Computed values

With DFT-r2SCAN, we obtain for NbPd2 (Cmcm, No. 63) a volume of 15.7 Å³ per atom.
Calculations on Li2PtO3 (lithium platinate) (C2/m, No. 12) (external pressure of 10 GPa) with DFT-PBEsol yield a volume of 8.6 Å³ per atom.
With PET-OMAD-S (machine-learned potential), we obtain for YRuZn (P-6m2, No. 187) a volume of 18.7 Å³ per atom.
Calculations on Ni3PtSi8 (Pm-3m, No. 221) with vdW-DF-cx yield a volume of 14.2 Å³ per atom.
With DFT-r2SCAN, we obtain for W8AlGa3 (Immm, No. 71) a volume of 15.5 Å³ per atom.
Calculations on Hf2SnVO8 (Cmm2) with DFT-r2SCAN yield a volume of 11.7 Å³ per atom.
Calculations on GaAlO3 (Pmn21, No. 31) with SevenNet-0 (machine-learned potential) yield a volume of 14.6 Å³ per atom.
With DFT (LDA), we obtain for Ti2Ag (I4/mmm, No. 139) (ε_[100] = +2%, uniaxial) a volume of 16.1 Å³ per atom.